At the r2SCAN+rVV10 level, a free-standing (112) film of 8 cation layers cut from tetragonal (P42/nmc) Hf0.5Zr0.5O2 (indexed on a 3.6 × 3.6 × 5.2 Å cell, Hf and Zr in alternate planes, with 1 NH3 taken up on each face per 37 Å² cell) (remark: not checked against measurements; it may have no barrier to the lower form; sensitive to the arrangement of H; only metastable) shows an average bond distance in metal layer 1 counting from the face with the higher vacuum energy of 2.096 angstrom, an average bond distance in metal layer 2 counting from the face with the higher vacuum energy of 2.111 angstrom, an average bond distance in metal layer 3 counting from the face with the higher vacuum energy of 2.171 angstrom, an average bond distance in metal layer 4 counting from the face with the higher vacuum energy of 2.127 angstrom, an average bond distance in metal layer 5 counting from the face with the higher vacuum energy of 2.141 angstrom and an average bond distance in metal layer 6 counting from the face with the higher vacuum energy of 2.140 angstrom.

At the rev-vdW-DF2 level, the reaction Cu(hfac)2* → Cu(CF3C(O)CC(CF3)O)(hfac)* + H* on Al-terminated θ-CuAl2(001) precovered with 10.9 H per nm² (1.83 nm² cell, hfac: hexafluoroacetylacetonate) (remark: this method missed its lab check on clean surfaces' barriers; the surface itself rearranges; the layer rearranges into a higher form than its reference, and a lower one may exist; it may split as it lands; the barrier may be too high, as the path starts above the reactants' lowest state; a lower path, on which other bonds change too, may exist; further bonds break past the saddle) shows a forward activation barrier from the adsorbed reactant of 3.61 eV.

At the r2SCAN+rVV10 level, the band of the W-O stretch of O bonded to Ru and W (one mode per cell) at the reacting site after the step WF6 → WF5* + F* on Ru(0001) surface with a (2×2) overlayer of O in hcp hollows at 0.25 ML coverage (1.0 nm² cell) (remark: such values missed their lab check in r2SCAN+rVV10; the product may have lower forms) shows a harmonic frequency of 874 cm-1.

At the rev-vdW-DF2 level, transfer of one H atom from adsorbed cyclo[CH₂CH₂CH₂CH₂CH] to the surface, giving cyclo[CH₂CH₂CH₂CHCH]*, on the aluminum-terminated (101̄1) facet of Ni₂Al₃ (remark: not checked against measurements) shows a reaction energy at infinite separation of the adsorbed species of -0.25 eV.

At the HSE06 ΔSCF on r2SCAN+rVV10 geometries level, an N atom (in a molecule with no bond to the surface; bonded to B and 2 C; accepting an H bond from O; one of 3 alike) of intact adsorbed B(NMe2)3 on SiO₂(101) (α-cristobalite, single SiOH: 4.9 nm⁻²) (coverage 0.61 per nm²) (remark: its lab check passed, but had no case like this) shows a N 1s core-level binding energy (CLBE, from the surface's pre-adsorption vacuum level, aligned to one measured peak) of 404.54 eV.

According to r2SCAN ΔSCF, an O atom (of a hydroxyl; neighbours Ga at 1.96 Å (which has 5 O), Ga at 2.20 Å (6 O), In at 2.34 Å (4 O); H at 0.970 Å; 0.97 Å from the defect) at interstitial H (charge -1; as a hydroxyl; nearest metals Ga at 2.3 Å, Ga at 2.7 Å, Ga at 2.7 Å, Ga at 2.7 Å and In at 2.8 Å) in amorphous oxide of In and Ga in the atomic ratio 1:5 (remark: a learned potential made the glass; metals trap two of the electrons, and in HSE06 such forms are almost never as stable as charge +1; includes a lasting rearrangement of the glass; without the cell's charged background, about 0.2 eV higher per unit of positive charge) has an O 1s core-level binding energy shift relative to the O average in the defect-free film of 1.02 eV.

At the HSE06 level, Mg on Ga's site next to Mg on Ga's site in wurtzite GaN (P63mc) (in its lowest form at each charge) (remark: the pair may not be bound; not checked against measurements) shows a formation energy change ΔE_form at the VBM for defect charge -2 and a -1.5% hydrostatic change in cell volume of 124 meV, a formation energy change ΔE_form at the VBM for defect charge -2 and a +1.5% hydrostatic change in cell volume of -128 meV, a formation enthalpy change of the defect in charge state -2 with -2% equibiaxial strain in the (001) plane, Fermi energy at the valence-band edge of 157 meV, a formation enthalpy change of the defect in charge state -2 with +2% equibiaxial strain in the (001) plane, Fermi energy at the valence-band edge of -500 meV, a strain-induced shift in formation energy for the lowest-energy defect orientation, uniaxial stress along [100], -1% strain, q = -2, E_F = E_VBM of -47 meV and a strain-induced shift in formation energy for the lowest-energy defect orientation, uniaxial stress along [100], +1% strain, q = -2, E_F = E_VBM of -110 meV.

At the HISS level, Al_Ga defect near the interface between amorphous HfO₂ and the amorphous InGaZnO₄ beneath it (2.9 Å into the amorphous InGaZnO4 from interface 1) (remark: one site in one model; involves a charge at which the stack's own anions bond to each other; the same calculation in HSE06 missed its lab check) shows an E(+2/0) − E_V, with E_V of amorphous InGaZnO₄ of 1.55 eV.

According to HSE06 on r2SCAN geometries, silicon-doped InSb (F-43m) with a dopant concentration of 4.5×10²⁰ atoms/cm³ (3.12% of the antimony replaced) (periodic array of neutral dopants, at the undoped r2SCAN+rVV10 lattice, no spin-orbit coupling) (remark: not checked against measurements) has a number of mobile holes per impurity atom of 1 and a calculated band gap of the pristine host of 0.317 eV.

According to PBEsol on HSE06 geometries, a defect pair of a N-for-O substitution and a H interstitial defect in orthorhombic HfO₂ (Pca2₁) (charge -1, spin 1/2, on the O site with 3 Hf at a mean 2.10 Å, about C1 symmetry, nucleus: Hf with 7 O at 2.06 to 2.26 Å, with the most spin) (remark: this charge is never the stable one; the electron may be partly the host's own) has a net spin within the atom's Voronoi cell of 0.218 electrons.

At the r2SCAN level, orthorhombic ZrSi₂ (Cmcm) (C49 structure, axes c < a < b, in shear on (010) along [100], other stresses relaxed) shows a d(Zr–Si) of the most stretched bond at shear strain γ = 0% of 2.823 angstrom, a d(Zr–Si) of the most stretched bond at shear strain γ = 1.4% of 2.840 angstrom, a d(Zr–Si) of the most stretched bond at shear strain γ = 3.5% of 2.867 angstrom, a d(Zr–Si) of the most stretched bond at shear strain γ = 7% of 2.918 angstrom, a d(Zr–Si) of the most stretched bond at shear strain γ = 10.5% of 2.973 angstrom and a d(Zr–Si) of the most stretched bond at shear strain γ = 14% of 3.036 angstrom.

At the r2SCAN level, the P63mc phase of ZnO incorporating 2.6×10²¹ Hf atoms per cm³ in place of 6.25% of its Zn atoms (periodic array of neutral dopants, at the undoped r2SCAN lattice, site symmetry 3m) (remark: not checked against measurements; another form is close in energy, and other methods may prefer it) shows a longest bond distance from Hf to its first coordination shell of 2.204 angstrom, an off-site displacement of the hafnium atom of 0.33 angstrom and a mean linear strain ε_lin if the fixed-cell constraint were released of 1.200 %.

At the DD-r2SCAN level, a vacancy of Si next to interstitial H in 4H-SiC (P63mc) (on the quasi-cubic site of Si, net spin 1 μB at charge -2 and 0 μB at charge -3) (remark: such barriers missed their lab check, and real ones can be far lower) shows a classical barrier to electron trapping by the defect in charge state -2, from configuration-coordinate curves of 0.04 eV and a Marcus barrier for conduction-band electron capture by the -2 charge state of 0.05 eV.

According to HSE06, a defect pair of a Sn-for-Ga substitution and an In vacancy in monoclinic InGaZnO₄ (P2/m) (with its cations ordered, on the In site with 6 O neighbours at a mean 2.19 Å, net spin 2 μB at charge +2 and 1 μB at charge +1) (remark: the same atoms are lower as another defect; from an extrapolated curve; such barriers missed their lab check, and real ones can be far lower) has a classical barrier to electron trapping by the defect in charge state +2, from configuration-coordinate curves of 0.30 eV, a Marcus barrier for conduction-band electron capture by the +2 charge state of 0.38 eV, a classical hole trapping barrier from configuration-coordinate potential energy curves, defect charge +1 before capture of 0.05 eV and a nonradiative hole capture barrier in the Marcus approximation, charge state +1 before capture of 0.06 eV.

According to HISS, the Mo_Al defect near the amorphous Al₂O₃/1L MoS₂ interface (5.0 Å into the amorphous Al2O3 from interface 1, at a site bonded to 4 O) (remark: one site in one model; shallow levels aren't counted; includes a wider rearrangement of the stack) has a lowest-energy charge state when the Fermi level lies at the monolayer MoS₂ valence-band edge of 2 e and a stable charge state with the Fermi level at the conduction band minimum of monolayer MoS₂ of 1 e.

According to r2SCAN on r2SCAN+rVV10 geometries, HfS2 (P-3m1) with Br on 1.04% of the S sites (3.1×10²⁰ cm⁻³) (bulk layered crystal, periodic array of neutral dopants, at the undoped r2SCAN+rVV10 lattice, no spin-orbit coupling) (remark: not checked against measurements) has a penetration of the Fermi level into the rigid conduction band of the undoped host filled with as many electrons of 0.075 eV and a g(E_F) of the undoped host in the rigid-band model at equal electron concentration of 6.8e+21 per eV per cm³.

At the RPBE level, a Sn adatom on W(211) (remark: the same calculation in r2SCAN+rVV10 missed its lab check on barriers) shows an activation energy for adatom hopping along the easiest direction of 0.301 eV and an E_d (hopping, second easiest direction) of 1.308 eV.

At the r2SCAN+rVV10 level, SiH2Cl2 adsorbed on Si(111), with one OH on each top Si atom (coverage 0.87 per nm², intact) (remark: an idealized termination) shows a shortest hydrogen bond donated by surface O-H groups, H···Cl distance of 2.36 angstrom, a largest change in silicon-chlorine bond length on adsorption of 0.050 angstrom and a largest change in silicon-hydrogen bond length on adsorption of -0.009 angstrom.

At the r2SCAN+rVV10 level, an N atom (in C12H31MoN4; bonded to C and Mo; one of 2 alike) of reacted Mo(NtBu)2(NMe2)2 (turned into C12H31MoN4 (with H from the slab, on O)) on OH-terminated amorphous Al₂O₃ (7.2 OH nm⁻²) (coverage 0.45 per nm²) (remark: one small patch, and a learned potential made the glass; the surface is metastable, as it has a lower form; other products may be lower) shows a length of the N–C bond of 1.44 angstrom, a length of the N–Mo bond of 1.75 angstrom and a height h above the top non-H atom of the adsorbate-free slab of 2.3 angstrom.

According to LDA, antipolar orthorhombic HfO₂ (space group Pbca) with substitutional magnesium at 3.12% of cation sites, charge-compensating vacancies at 1.56% of O sites and uncompensated vacancies at another 1.56% of O sites (stress-free, one quasi-random Hf31MgO62 cell) (remark: not checked against measurements) has an E − E_Pca2_1 of -13.9 meV per formula unit.

According to optB86b-vdW on r2SCAN geometries, Cd migration by the vacancy mechanism in TiB2 (P6/mmm) (on Ti's site, paired with a vacancy of Ti) (remark: not checked against measurements; activation energies built on it missed their lab check) has a barrier to migration parallel to the (001) plane of 5.36 eV, an upper bound on the migration barrier for three-dimensional diffusion of 8.64 eV and a highest saddle-point energy for solute jumps, relative to the most stable solute–vacancy pair of 1.10 eV.

At the r2SCAN level, a Mn-for-B substitution in zinc-blende BN (net spin 1 μB at charge +1 and 2 μB at charge 0, in a metastable form at charge 0) (remark: a lower electronic state was found; such values missed their lab check) shows an emission linewidth at 0 K for electron capture by the +1 charge state of 0.47 eV and a free-to-bound emission linewidth at 0 K (hole capture in charge state 0) of 0.52 eV.

At the PBEsol level, antipolar orthorhombic (Pbca) Hf0.5Zr0.5O2 with La on 12.5% of the cation sites and compensating vacancies on 3.12% of the O sites (clamped to the polar phase's (001) plane at -2% biaxial strain, in its own lowest orientation, one quasi-random Hf14Zr14La4O62 cell) (remark: not checked against measurements) shows a total energy minus that of the monoclinic film of -30.0 meV per formula unit.

According to G0W0@ωB97X-D3(BJ)//ωB97X-D3(BJ), gaseous AlCl(NEt2) (name: chloro(diethylamido)aluminium) (remark: not checked against measurements) has an IE of occupied level 13, numbered from the top with degenerate levels merged of 15.9 eV, an IE of occupied level 14, numbered from the top with degenerate levels merged of 16.1 eV, an IE of occupied level 15, numbered from the top with degenerate levels merged of 19.4 eV, an IE of occupied level 16, numbered from the top with degenerate levels merged of 20.7 eV, an IE of occupied level 17, numbered from the top with degenerate levels merged of 23.0 eV and an IE of occupied level 18, numbered from the top with degenerate levels merged of 24.5 eV.